DFT results

Crystal; Symmetry; Method; Result
CaMoSbO6; C2/c; r2SCAN+U; "average on-site harmonic force constant for calcium 94 N/m; average on-site harmonic force constant for molybdenum 522 N/m; average on-site harmonic force constant for antimony 578 N/m; average on-site harmonic force constant for oxygen 220 N/m"
CsLi2BS3; Pnma; DFT-r2SCAN; "average on-site harmonic force constant for cesium 20 N/m; average on-site harmonic force constant for lithium 50 N/m; average on-site harmonic force constant for boron 295 N/m; average on-site harmonic force constant for sulfur 154 N/m"
Mn3O2F4; P4_2/mnm; r2SCAN+U; "average on-site harmonic force constant for manganese 278 N/m; average on-site harmonic force constant for oxygen 204 N/m; average on-site harmonic force constant for fluorine 113 N/m"
GaAl2Sb3; Cc; r2SCAN+rVV10; "average on-site harmonic force constant for gallium 127 N/m; average on-site harmonic force constant for aluminum 134 N/m; average on-site harmonic force constant for antimony 150 N/m"
TbWB4; Pbam; DFT-r2SCAN; "average on-site harmonic force constant for terbium 212 N/m; average on-site harmonic force constant for tungsten 422 N/m; average on-site harmonic force constant for boron 252 N/m"
Y3O2F5; Pnma; DFT-r2SCAN; "average on-site harmonic force constant for yttrium 261 N/m; average on-site harmonic force constant for oxygen 197 N/m; average on-site harmonic force constant for fluorine 99 N/m"
dicalcium germanate; Pnma; DFT-r2SCAN; "average on-site harmonic force constant for calcium 141 N/m; average on-site harmonic force constant for germanium 584 N/m; average on-site harmonic force constant for oxygen 216 N/m"
Rb2Th2S5; Cmce; r2SCAN+rVV10; "average on-site harmonic force constant for rubidium 37 N/m; average on-site harmonic force constant for thorium 163 N/m; average on-site harmonic force constant for sulfur 95 N/m"
NiTi4(PO4)6; R-3; r2SCAN+U; "average on-site harmonic force constant for nickel 133 N/m; average on-site harmonic force constant for titanium 408 N/m; average on-site harmonic force constant for phosphorus 984 N/m; average on-site harmonic force constant for oxygen 356 N/m"
BaCa2Te3; P-3m1; r2SCAN+rVV10; "average on-site harmonic force constant for barium 69 N/m; average on-site harmonic force constant for calcium 58 N/m; average on-site harmonic force constant for tellurium 67 N/m"
rubidium perrhenate; I4_1/a; DFT-r2SCAN; "average on-site harmonic force constant for rubidium 37 N/m; average on-site harmonic force constant for rhenium 1269 N/m; average on-site harmonic force constant for oxygen 305 N/m"
Ba3NiSn2O9; P-3m1; r2SCAN+U; "average on-site harmonic force constant for barium 110 N/m; average on-site harmonic force constant for nickel 231 N/m; average on-site harmonic force constant for tin 335 N/m; average on-site harmonic force constant for oxygen 128 N/m"
CdZn4Se5; R3m; DFT-r2SCAN; "average on-site harmonic force constant for cadmium 105 N/m; average on-site harmonic force constant for zinc 93 N/m; average on-site harmonic force constant for selenium 134 N/m"
L12 ScPt3; Pm-3m; DFT-r2SCAN; "average on-site harmonic force constant for scandium 142 N/m; average on-site harmonic force constant for platinum 179 N/m"
K2ThF6; P-62m; DFT-r2SCAN; "average on-site harmonic force constant for potassium 49 N/m; average on-site harmonic force constant for thorium 367 N/m; average on-site harmonic force constant for fluorine 85 N/m"
Sr2CdUO6; P21/c; DFT-r2SCAN; "average on-site harmonic force constant for strontium 106 N/m; average on-site harmonic force constant for cadmium 134 N/m; average on-site harmonic force constant for uranium 674 N/m; average on-site harmonic force constant for oxygen 142 N/m"